Relaxed structures from a DFT study of these cases:
- interstitial Br in Ni2Si (Pnma)
- a neutral Ni vacancy in Ni2Si (Pnma); the lowest of the inequivalent Ni sites
- Br trapped at a vacancy of Ni in Ni2Si (Pnma); the lowest of the inequivalent Ni sites
- a neutral Si vacancy in Ni2Si (Pnma)
- Br trapped at a vacancy of Si in Ni2Si (Pnma)
- Br migration by the interstitial mechanism in Ni2Si (Pnma); at rest Br takes a site of Si and pushes that atom out

They can include metastable forms, forms that only their symmetry keeps from distorting, and reference structures, such as a clean host or a free molecule. Many lattices were held, and may come from another functional. Learned potentials proposed many of the starting structures, and made any amorphous part.

A supercell (1 Br, 64 Ni and 32 Si atoms), relaxed in r2SCAN:
97
Lattice="0 7.394 7.0094 0 -7.394 7.0094 9.878 0 -7.0094" pbc="T T T"
Ni 9.107 0.868 -3.945
Ni 9.115 -2.763 -3.82
Ni 5.702 -0.946 -3.051
Si 8.372 2.623 -2.773
Si 8.523 -0.927 -2.663
Si 9.818 4.592 -2.378
Ni 7.204 -2.791 -2.085
Ni 7.191 0.85 -2.076
Ni 9.726 -2.766 -1.473
Ni 4.757 0.92 -1.47
Ni 9.672 0.986 -1.449
Si 6.009 -0.935 -0.789
Si 5.974 2.749 -0.848
Ni 8.241 -4.622 -0.409
Ni 3.441 -0.913 -0.421
Ni 8.285 -0.886 -0.437
Ni 8.221 2.793 -0.378
Ni 9.852 4.66 -0.319
Ni 6.63 -2.78 0.433
Ni 1.686 0.929 0.435
Ni 6.574 0.942 0.404
Ni 6.344 4.605 0.375
Si 8.962 -2.747 0.639
Si 4.215 -2.779 0.732
Si 8.777 -6.524 0.819
Si 3.938 0.942 0.783
Si 8.854 0.968 0.803
Si 8.383 4.582 1.17
Ni 5.165 -4.678 1.446
Ni 5.123 2.768 1.441
Ni 0.209 -0.994 1.462
Ni 5.195 -0.884 1.457
Ni 7.6 -0.854 1.937
Ni 7.547 -4.826 1.974
Ni 2.73 -0.892 2.035
Ni 2.643 2.806 2.004
Ni 7.573 2.725 2.241
Ni 7.578 6.486 2.214
Si 6.261 -6.519 2.696
Si 1.485 -2.76 2.723
Si 6.377 -2.766 2.717
Si 1.466 0.878 2.662
Si 6.209 0.949 2.661
Si 6.267 4.617 2.722
Ni 8.738 -2.987 2.8
Ni 4.085 -2.778 3.026
Ni 9.231 1.038 3.025
Ni 3.99 0.958 3.083
Ni 3.992 4.626 3.074
Ni 0.966 -4.609 3.92
Ni 5.782 -4.646 3.893
Ni 0.899 -0.924 3.925
Ni 5.709 -0.908 3.924
Ni 0.909 2.696 3.877
Ni 5.589 2.83 3.917
Si 3.516 -4.613 4.28
Si 3.478 -0.931 4.278
Si 3.369 2.782 4.285
Si 3.433 6.454 4.305
Br 8.349 -0.614 4.378
Si 8.619 2.802 4.371
Ni 7.081 1.226 4.863
Ni 2.306 -6.43 5.011
Ni 7.281 -2.901 4.968
Ni 2.292 -2.768 4.954
Ni 2.247 0.888 4.978
Ni 2.196 4.594 5.057
Ni 4.734 -2.786 5.472
Ni 4.688 0.923 5.526
Ni 4.737 4.642 5.49
Ni 9.719 0.949 5.679
Si 1.084 -4.626 6.207
Si 1.03 -0.891 6.212
Si 5.846 -0.917 6.219
Si 5.955 2.797 6.208
Si 1.103 2.778 6.251
Si 1.175 6.484 6.295
Ni 3.361 -4.612 6.562
Ni 3.32 -0.936 6.566
Ni 3.4 2.763 6.572
Ni 8.107 -1.001 6.771
Ni 1.614 -2.771 7.383
Ni 1.627 0.942 7.43
Ni 6.506 0.895 7.382
Ni 2.059 4.621 7.596
Si 3.892 -2.772 7.784
Si 3.902 0.903 7.795
Ni 0.189 -4.678 8.404
Ni 0.214 -0.907 8.459
Ni 5.117 -0.925 8.498
Ni 0.213 2.879 8.465
Ni 2.666 -0.959 9.006
Ni 2.734 2.744 9.045
Si 1.336 -2.771 9.622
Si 1.554 0.948 9.697
Ni 4.033 0.894 10.106
Ni 1.073 -0.888 10.943

A supercell (1 Br, 64 Ni and 32 Si atoms), relaxed in r2SCAN:
97
Lattice="0 7.394 7.0094 0 -7.394 7.0094 9.878 0 -7.0094" pbc="T T T"
Ni 9.05 0.936 -3.941
Ni 5.861 -0.924 -2.984
Si 8.455 -0.924 -2.779
Si 8.521 2.753 -2.684
Ni 7.172 -2.894 -2.116
Ni 7.171 1.046 -2.118
Ni 9.67 -2.734 -1.496
Ni 9.67 0.886 -1.496
Ni 4.712 0.995 -1.477
Ni 9.717 4.529 -1.391
Ni 7.659 -0.923 -0.767
Si 5.96 2.805 -0.832
Si 5.539 -0.924 -0.676
Ni 8.218 -4.627 -0.418
Ni 3.24 -0.925 -0.417
Ni 8.216 2.779 -0.419
Ni 9.694 -0.924 0.129
Ni 6.462 -2.795 0.384
Ni 6.459 0.948 0.382
Ni 1.633 0.95 0.445
Ni 6.56 4.629 0.43
Si 8.744 -2.818 0.723
Si 8.742 0.971 0.723
Si 8.844 -6.432 0.823
Si 3.911 -2.773 0.777
Si 3.911 0.925 0.777
Si 8.843 4.583 0.824
Ni 5.142 -4.636 1.429
Ni 5.142 2.788 1.431
Ni 0.2 -0.924 1.485
Ni 5.165 -0.924 1.571
Ni 7.729 -0.924 1.757
Ni 2.696 -0.925 2.044
Ni 2.691 2.752 2.034
Ni 7.597 -4.647 2.066
Ni 7.596 2.798 2.066
Ni 7.617 6.469 2.082
Si 6.35 -6.479 2.708
Si 1.438 -2.781 2.685
Si 6.409 -2.74 2.676
Si 1.439 0.933 2.685
Si 6.41 0.892 2.676
Si 6.352 4.63 2.709
Ni 9.082 -2.876 2.998
Ni 9.081 1.027 2.998
Ni 4.114 -2.775 3.06
Ni 4.114 0.926 3.06
Ni 4.083 4.625 3.1
Ni 9.05 4.609 3.069
Ni 0.849 -0.924 3.817
Ni 5.739 -4.601 3.869
Ni 5.741 2.752 3.871
Ni 0.87 -4.583 3.951
Ni 5.769 -0.925 3.984
Ni 0.869 2.734 3.951
Si 3.523 -4.609 4.296
Si 3.53 -0.924 4.281
Si 3.525 2.761 4.296
Si 8.521 2.793 4.326
Si 3.56 6.469 4.333
Br 8.357 -0.924 4.476
Ni 7.156 -2.919 4.949
Ni 2.288 -2.799 4.905
Ni 2.289 0.951 4.906
Ni 7.158 1.072 4.951
Ni 2.304 -6.386 5.051
Ni 2.303 4.537 5.051
Ni 4.713 4.551 5.532
Ni 4.723 -2.764 5.551
Ni 4.726 0.915 5.552
Ni 9.719 1.015 5.618
Si 1.46 -0.924 5.885
Si 1.054 -4.551 6.247
Si 1.056 2.702 6.247
Si 5.963 2.741 6.179
Si 5.927 -0.924 6.293
Si 0.955 6.469 6.345
Ni 3.322 -4.587 6.595
Ni 3.324 2.739 6.594
Ni 3.494 -0.924 6.653
Ni 8.286 -0.925 6.738
Ni 6.561 0.916 7.44
Ni 1.611 -2.68 7.464
Ni 1.611 0.831 7.465
Ni 1.632 4.595 7.454
Si 3.903 -2.778 7.843
Si 3.903 0.929 7.843
Ni 0.22 -4.598 8.449
Ni 0.219 2.75 8.449
Ni 5.171 -0.924 8.556
Ni 2.69 2.793 9.041
Si 0.251 -0.924 9.148
Ni 2.664 -0.925 9.087
Si 1.56 -2.861 9.837
Si 1.56 1.012 9.837
Ni 4.082 0.92 10.109
Ni 1.208 -0.925 11.12

A supercell (1 Br, 64 Ni and 32 Si atoms), relaxed in r2SCAN:
97
Lattice="0 7.394 7.0094 0 -7.394 7.0094 9.878 0 -7.0094" pbc="T T T"
Ni 9.037 0.898 -3.944
Ni 5.788 -0.917 -3.063
Si 8.361 2.689 -2.773
Si 8.454 -0.911 -2.671
Ni 7.221 -2.793 -2.058
Si 9.649 4.679 -2.114
Ni 7.182 0.91 -2.03
Ni 9.703 -2.791 -1.463
Ni 4.735 0.946 -1.476
Ni 9.63 0.859 -1.45
Si 5.973 -0.925 -0.777
Si 5.921 2.77 -0.819
Ni 8.269 -4.666 -0.428
Ni 3.456 -0.874 -0.425
Ni 8.24 -0.924 -0.418
Ni 8.162 2.833 -0.399
Ni 6.668 -2.783 0.415
Ni 1.65 0.929 0.431
Ni 6.512 0.952 0.418
Ni 6.342 4.627 0.374
Si 4.388 -2.753 0.68
Si 8.947 -2.79 0.671
Si 8.842 -6.539 0.777
Si 3.91 0.966 0.809
Si 8.76 0.951 0.808
Si 8.377 4.618 1.14
Ni 5.194 -4.685 1.488
Ni 0.214 -0.959 1.488
Ni 5.17 -0.839 1.488
Ni 5.12 2.783 1.485
Ni 7.598 -4.694 2.002
Ni 7.576 -0.858 1.996
Ni 2.642 2.787 2.033
Ni 2.719 -0.787 2.111
Ni 7.595 6.505 2.126
Ni 7.574 2.745 2.16
Si 6.34 -6.472 2.717
Si 1.466 -2.773 2.742
Si 6.351 -2.778 2.68
Si 1.395 0.923 2.696
Si 6.333 0.937 2.724
Si 6.31 4.626 2.738
Ni 8.82 -2.771 2.898
Ni 4.039 -2.768 2.988
Ni 9.047 0.942 3.077
Ni 4.101 0.978 3.096
Ni 4.042 4.62 3.052
Ni 9.068 4.63 3.191
Ni 0.805 2.8 3.837
Ni 5.793 -4.613 3.921
Ni 0.833 -0.932 3.925
Ni 5.818 -0.93 3.913
Ni 0.891 -4.624 3.963
Ni 5.735 2.782 3.953
Si 8.303 -0.832 4.209
Si 3.516 -4.613 4.292
Si 3.554 -0.943 4.288
Si 3.446 2.796 4.28
Si 8.512 2.759 4.338
Si 3.509 6.473 4.296
Ni 7.236 -2.787 4.93
Ni 2.3 0.828 4.886
Ni 2.208 4.716 4.949
Ni 2.282 -6.466 4.972
Ni 2.272 -2.764 4.952
Ni 7.2 0.98 4.963
Ni 4.769 4.656 5.424
Ni 4.712 -2.768 5.474
Ni 4.75 0.886 5.532
Ni 9.687 0.866 5.576
Si 1.044 -4.649 6.218
Si 1.062 -0.95 6.183
Si 5.981 -0.917 6.179
Si 5.983 2.77 6.225
Si 1.168 6.476 6.27
Br 1.205 2.613 6.429
Ni 3.325 -4.607 6.577
Ni 3.349 -0.953 6.581
Ni 8.263 -1.03 6.576
Ni 3.584 2.792 6.592
Ni 0.176 4.59 6.928
Ni 1.614 -2.782 7.412
Ni 6.57 0.887 7.424
Ni 1.715 0.736 7.535
Ni 2.276 4.735 7.714
Si 3.894 -2.776 7.792
Si 3.971 0.891 7.801
Ni 0.185 -4.657 8.422
Ni 0.16 -0.933 8.464
Ni 5.133 -0.929 8.495
Ni 0.137 2.794 8.62
Ni 2.655 -0.953 9.084
Ni 2.716 2.687 9.103
Si 1.366 -2.754 9.673
Si 1.437 0.933 9.759
Ni 4.087 0.899 10.1
Ni 0.797 -0.886 10.935

A supercell (1 Br, 63 Ni and 32 Si atoms), relaxed in r2SCAN:
96
Lattice="0 7.394 7.0094 0 -7.394 7.0094 9.878 0 -7.0094" pbc="T T T"
Ni 9.049 0.971 -3.936
Ni 5.777 -0.924 -3.083
Si 8.498 -0.924 -2.714
Si 8.402 2.783 -2.707
Ni 7.211 -2.745 -2.069
Ni 7.211 0.895 -2.069
Ni 9.682 -2.781 -1.465
Ni 4.743 0.914 -1.473
Ni 9.682 0.93 -1.466
Ni 9.649 4.685 -1.361
Si 5.999 -0.925 -0.809
Si 5.946 2.752 -0.807
Ni 8.213 -4.58 -0.446
Ni 3.392 -0.924 -0.419
Ni 8.275 -0.925 -0.429
Ni 8.213 2.731 -0.446
Ni 6.565 -2.766 0.414
Ni 1.696 0.911 0.424
Ni 6.567 0.916 0.415
Ni 6.435 4.619 0.415
Si 8.648 -6.407 0.773
Si 3.958 -2.776 0.794
Si 8.854 -2.787 0.804
Si 3.958 0.928 0.795
Si 8.855 0.937 0.804
Si 8.648 4.557 0.773
Ni 5.146 -4.614 1.457
Ni 5.183 -0.924 1.45
Ni 5.147 2.765 1.457
Br 0.518 -0.925 1.588
Ni 7.607 -4.597 2.047
Ni 7.609 2.748 2.049
Ni 2.697 2.852 2.022
Ni 7.572 6.471 2.049
Ni 2.777 -0.925 2.108
Ni 7.626 -0.925 2.057
Si 6.384 -6.468 2.712
Si 6.375 -2.764 2.704
Si 6.375 0.915 2.705
Si 6.385 4.62 2.712
Si 1.595 -2.956 2.855
Si 1.595 1.107 2.855
Ni 4.092 -2.794 3.094
Ni 8.998 -2.766 3.101
Ni 4.091 0.945 3.094
Ni 8.998 0.917 3.102
Ni 4.106 4.631 3.071
Ni 9.05 4.575 3.073
Ni 5.806 -4.625 3.919
Ni 0.959 -0.924 3.934
Ni 5.795 -0.925 3.928
Ni 5.806 2.776 3.918
Ni 0.789 -4.701 3.972
Ni 0.789 2.851 3.973
Si 3.532 -4.64 4.3
Si 3.528 -0.925 4.346
Si 8.43 -0.925 4.343
Si 3.532 2.791 4.3
Si 8.402 2.762 4.302
Si 3.506 6.469 4.282
Ni 2.259 -6.47 4.919
Ni 2.259 4.621 4.919
Ni 2.28 -2.802 5.013
Ni 7.179 -2.775 4.975
Ni 7.179 0.927 4.975
Ni 2.281 0.953 5.014
Ni 4.717 -2.789 5.544
Ni 4.717 0.94 5.544
Ni 4.742 4.63 5.536
Ni 9.648 0.859 5.648
Si 1.205 6.47 5.977
Si 1.032 -4.655 6.232
Si 1.021 -0.925 6.215
Si 5.859 -0.924 6.214
Si 1.032 2.806 6.233
Si 5.946 2.793 6.202
Ni 3.329 -4.633 6.574
Ni 3.299 -0.924 6.605
Ni 8.092 -0.924 6.597
Ni 3.329 2.784 6.574
Ni 1.594 -2.788 7.426
Ni 1.593 0.939 7.426
Ni 6.434 0.927 7.424
Ni 1.696 4.635 7.434
Si 3.887 -2.774 7.794
Si 3.887 0.925 7.794
Ni 0.188 -0.925 8.425
Ni 0.205 -4.689 8.452
Ni 5.098 -0.924 8.49
Ni 0.205 2.84 8.451
Ni 2.696 2.692 9.029
Ni 2.652 -0.925 9.058
Si 1.383 -2.774 9.679
Si 1.383 0.924 9.679
Ni 4.105 0.914 10.082
Ni 0.802 -0.924 10.834

A supercell (1 Br, 63 Ni and 32 Si atoms), relaxed in r2SCAN:
96
Lattice="0 7.394 7.0094 0 -7.394 7.0094 9.878 0 -7.0094" pbc="T T T"
Ni 9.073 0.923 -3.925
Ni 5.88 -0.925 -3.097
Si 8.47 -0.925 -2.68
Si 8.425 2.773 -2.698
Ni 7.215 -2.767 -2.052
Ni 7.215 0.917 -2.052
Ni 4.743 0.935 -1.475
Ni 9.679 -2.765 -1.425
Ni 9.678 0.917 -1.424
Ni 9.594 4.502 -1.439
Si 5.941 -0.924 -0.796
Si 5.945 2.766 -0.8
Ni 8.194 -4.577 -0.418
Ni 3.45 -0.923 -0.412
Ni 8.227 -0.924 -0.422
Ni 8.193 2.727 -0.418
Ni 6.534 -2.761 0.419
Ni 6.534 0.913 0.419
Ni 6.54 4.612 0.419
Ni 1.548 0.961 0.53
Si 8.811 -6.426 0.777
Si 3.876 -2.782 0.805
Si 8.805 -2.764 0.804
Si 3.878 0.934 0.804
Si 8.805 0.914 0.805
Si 8.81 4.577 0.777
Ni 5.147 -4.605 1.45
Ni 5.148 2.758 1.45
Ni 5.12 -0.924 1.465
Si 0.207 -0.924 1.783
Ni 2.588 -0.924 2.028
Ni 7.59 -0.923 2.038
Ni 7.702 6.469 2.032
Ni 7.611 -4.611 2.064
Ni 2.691 2.826 2.057
Ni 7.612 2.76 2.065
Si 6.428 -6.47 2.699
Si 6.347 -2.768 2.701
Si 6.346 0.92 2.701
Si 6.429 4.62 2.7
Si 1.543 -2.857 2.819
Si 1.543 1.01 2.82
Ni 4.057 -2.762 3.086
Ni 8.984 -2.768 3.085
Ni 4.056 0.915 3.086
Ni 8.987 0.919 3.086
Ni 4.169 4.622 3.059
Ni 9.073 4.62 3.084
Ni 0.814 -4.641 3.944
Ni 5.808 -4.627 3.919
Ni 5.757 -0.923 3.924
Ni 0.811 2.793 3.943
Ni 5.808 2.778 3.92
Ni 0.902 -0.924 3.953
Si 3.542 -4.622 4.295
Si 3.485 -0.924 4.322
Si 8.359 -0.924 4.28
Si 3.542 2.773 4.296
Si 8.427 2.771 4.312
Si 3.635 6.469 4.272
Ni 2.311 4.579 4.85
Ni 2.311 -6.428 4.853
Ni 2.279 -2.788 5.009
Ni 7.159 -2.775 4.951
Ni 2.279 0.94 5.01
Ni 7.16 0.927 4.951
Ni 4.743 4.609 5.536
Ni 4.72 -2.782 5.56
Ni 4.721 0.934 5.56
Ni 9.596 1.042 5.57
Br 1.115 6.467 6.008
Si 1.066 -4.616 6.22
Si 1.055 -0.924 6.24
Si 5.918 -0.924 6.212
Si 1.066 2.768 6.219
Si 5.946 2.779 6.21
Ni 3.321 -4.633 6.588
Ni 3.333 -0.925 6.609
Ni 8.149 -0.925 6.569
Ni 3.32 2.785 6.588
Ni 1.641 -2.773 7.44
Ni 1.641 0.923 7.44
Ni 6.539 0.934 7.428
Ni 1.544 4.585 7.538
Si 3.916 -2.774 7.806
Si 3.916 0.925 7.805
Ni 0.193 -0.925 8.417
Ni 0.184 -4.583 8.469
Ni 5.173 -0.924 8.474
Ni 0.184 2.733 8.469
Ni 2.693 -0.925 9.086
Ni 2.691 2.722 9.066
Si 1.381 -2.78 9.683
Si 1.384 0.932 9.684
Ni 4.167 0.922 10.068
Ni 0.77 -0.924 10.79

A supercell (1 Br, 64 Ni and 31 Si atoms), relaxed in r2SCAN:
96
Lattice="0 7.394 7.0094 0 -7.394 7.0094 9.878 0 -7.0094" pbc="T T T"
Ni 9.021 0.932 -3.91
Ni 5.819 -0.924 -3.08
Si 8.457 -0.924 -2.697
Si 8.431 2.775 -2.685
Ni 7.204 -2.765 -2.042
Ni 7.204 0.917 -2.041
Ni 4.74 0.947 -1.488
Ni 9.665 -2.773 -1.423
Ni 9.665 0.926 -1.423
Ni 9.607 4.489 -1.443
Si 5.939 -0.924 -0.792
Si 5.941 2.775 -0.791
Ni 8.191 -4.599 -0.403
Ni 3.485 -0.924 -0.409
Ni 8.222 -0.923 -0.426
Ni 8.189 2.751 -0.403
Ni 6.536 -2.769 0.424
Ni 6.535 0.922 0.424
Ni 6.529 4.614 0.429
Ni 1.667 1.003 0.453
Si 8.806 -6.472 0.81
Si 3.934 -2.787 0.801
Si 8.81 -2.766 0.804
Si 3.935 0.939 0.801
Si 8.81 0.918 0.804
Si 8.805 4.624 0.812
Ni 5.154 -4.622 1.469
Ni 5.156 -0.924 1.476
Ni 5.153 2.775 1.469
Ni 0.17 -0.923 1.571
Ni 7.621 -4.617 2.068
Ni 2.686 -0.924 2.068
Ni 7.617 -0.924 2.052
Ni 2.683 2.778 2.064
Ni 7.621 2.768 2.068
Ni 7.616 6.469 2.068
Si 6.397 -6.466 2.717
Si 1.423 -2.766 2.704
Si 6.38 -2.768 2.711
Si 1.423 0.918 2.704
Si 6.379 0.92 2.711
Si 6.397 4.617 2.717
Ni 4.105 -2.769 3.078
Ni 9.013 -2.768 3.088
Ni 4.104 0.92 3.078
Ni 9.014 0.921 3.087
Ni 4.133 4.619 3.057
Ni 9.021 4.614 3.1
Ni 0.814 -4.601 3.896
Ni 5.812 -4.618 3.931
Ni 5.781 -0.924 3.933
Ni 0.812 2.753 3.896
Ni 5.811 2.77 3.931
Ni 0.849 -0.924 3.951
Si 3.541 -4.606 4.287
Si 3.509 -0.924 4.303
Si 8.41 -0.924 4.302
Si 3.541 2.758 4.287
Si 8.433 2.771 4.324
Si 3.557 6.47 4.27
Ni 2.295 -6.398 4.853
Ni 2.259 -2.775 4.937
Ni 2.259 0.928 4.937
Ni 2.295 4.55 4.851
Ni 7.171 -2.765 4.964
Ni 7.171 0.919 4.964
Ni 4.717 -2.769 5.549
Ni 4.718 0.922 5.55
Ni 4.74 4.599 5.522
Ni 9.608 1.056 5.565
Si 1.092 -4.6 6.172
Si 1.057 -0.924 6.206
Si 5.927 -0.924 6.221
Si 1.092 2.751 6.172
Si 5.942 2.772 6.218
Br 1.115 6.467 6.164
Ni 3.349 -4.611 6.582
Ni 3.327 -0.924 6.588
Ni 8.158 -0.924 6.596
Ni 3.348 2.763 6.583
Ni 1.649 -2.772 7.421
Ni 1.649 0.922 7.421
Ni 6.529 0.933 7.439
Ni 1.664 4.542 7.464
Si 3.915 -2.769 7.805
Si 3.915 0.921 7.805
Ni 0.196 -4.604 8.42
Ni 0.207 -0.925 8.41
Ni 0.195 2.755 8.421
Ni 5.154 -0.924 8.474
Ni 2.686 -0.925 9.059
Ni 2.683 2.768 9.073
Si 1.399 -2.789 9.678
Si 1.4 0.941 9.678
Ni 4.133 0.927 10.066
Ni 0.824 -0.923 10.831
